monoclinic K₂N₂Cl (space group #12), (111) surface by r²SCAN+rVV10 => surface energy per unit area 0.21 J m-2
tetragonal Ni₂B (space group #140), (111) surface, spin-unpolarized by r2SCAN => surface energy per unit area 2.59 J m-2
hexagonal RhRu₃ (space group #194), (0001) surface by r2SCAN => surface energy per unit area 2.68 J m-2
tetragonal Mn2B (space group I4/mcm), (001) surface by r2SCAN => surface energy per unit area 2.80 J m-2
4H-RhBaO₃ (space group #194), (112̄0) surface by r2SCAN => surface energy per unit area 1.07 J m-2
orthorhombic AgSmAs₂ (space group #62), (411) surface by r2SCAN => surface energy per unit area 0.89 J m-2
PdInSn2 (space group P4/mmm), (101) surface by r²SCAN+rVV10 (remark: perhaps lowered by a distortion) => surface energy per unit area 0.13 J m-2
cubic PdSbAs (space group #198), (100) surface by r2SCAN => surface energy per unit area 0.71 J m-2